amorphous InGaZnO4 cooled from the melt at 270 K/ps, O atom (bonded to 2 In and 1 Ga; 2.74 Å from the defect) at an O vacancy holding one H (charge -1; as H on metal; the missing O was bonded to 2 In and 2 Ga; nearest metals Ga at 2.1 Å, In at 2.4 Å, Ga at 2.4 Å, In at 2.8 Å and In at 3.2 Å) | LAK on r²SCAN geometries (remark: such values missed their lab check; a learned potential made the glass; it may ionize in a larger cell; metals trap two of the electrons, and in HSE06 such forms are almost never as stable as charge +1; includes a lasting rearrangement of the glass) | quadrupole coupling C_Q of ¹⁷O: 4.57 MHz